Calculated properties

crystal, system, functional, remark, result
dissociation of adsorbed RuO(CH2CHCHCH2) into adsorbed Ru(CH2CHCHCH2) and O on Ru(0001), -, harmonic transition-state theory on rev-vdW-DF2, this method missed its lab check on barriers, "log10 of the forward rate constant in s⁻¹ (200 °C) 9.9; log10 of the forward rate constant in s⁻¹ (300 °C) 10.4; log10 of the forward rate constant in s⁻¹ (400 °C) 10.8; log10 of the backward rate constant in s⁻¹ (300 °C, per site at unit coverages) 8.6"
the reaction Al(acac)(CH3)2* → Al(acac)(CH3)* + CH3* on Mo(111), acac: acetylacetonate, harmonic transition-state theory on r2SCAN+rVV10//rev-vdW-DF2, the same calculation in rev-vdW-DF2 missed its lab check on barriers, "log10 of the forward rate constant in s⁻¹ (200 °C) 6.1; log10 of the forward rate constant in s⁻¹ (300 °C) 7.5; log10 of the forward rate constant in s⁻¹ (400 °C) 8.4; log10 of the backward rate constant in s⁻¹ (300 °C, per site at unit coverages) 1.0; log10 of the reaction probability per collision from the gas (300 °C) 0.0"